Formula & Space group & System & Method & Nearest-neighbour H–As distance, charge state +1 [angstrom] & Nearest-neighbour H–Al distance, charge state -1 [angstrom] \\
\hline
ordered AlSb0.5As0.5 & No. 115 & H interstitial, alloy with ordered site occupancies & HSE06 & 1.55 & 1.78 \\